Simulation summary

Mg2ScSbO2 [I4/mmm, tetragonal], at 4 GPa
functional: DFT (r2SCAN)
calculated energy gap: 0.00 eV

Cd3H4O5 [P-3m1]
functional: HSE06@PBE
calculated energy gap: 2.26 eV

RuNiGe2 (ruthenium nickel germanide) [Pmc21, orthorhombic], (001) biaxial strain, ε_∥ = +2.4%, ε_⊥ = 0
functional: DFT (r2SCAN)
calculated energy gap: 0.00 eV

W2Mo2SeTe7 [Pm, monoclinic], ε_biax = -2% in the (001) plane
functional: optB88-vdW
calculated energy gap: 0.00 eV

GeSi2O6 [C222, orthorhombic], (001) biaxial strain, ε_∥ = +2.4%, ε_⊥ = 0
functional: DFT (PBEsol)
calculated energy gap: 4.26 eV

TaNbO5 [Pm], +1% uniaxial strain along [001]
functional: HSEsol
calculated energy gap: 3.35 eV

TaVSe5 (tantalum vanadium selenide) [I4mm, tetragonal], at 1.5 GPa
functional: DFT (r2SCAN)
calculated energy gap: 0.00 eV

LaBa2NbO6 (lanthanum barium niobium oxide) [Amm2, orthorhombic]
functional: HSE06@PBE
calculated energy gap: 4.27 eV

Na2H2SbI [Pm, monoclinic]
functional: PBE+D3
calculated energy gap: 0.46 eV

BiSe2 (bismuth selenide) [C2/m, monoclinic]
functional: r2SCAN+D3(BJ)
calculated energy gap: 0.97 eV

Ti5VO10 [Amm2], +2% biaxial strain in the (001) plane
functional: DFT (PBEsol)
calculated energy gap: 0.00 eV

CsSbSe2 [P2/c]
functional: HSE06@PBE
calculated energy gap: 2.07 eV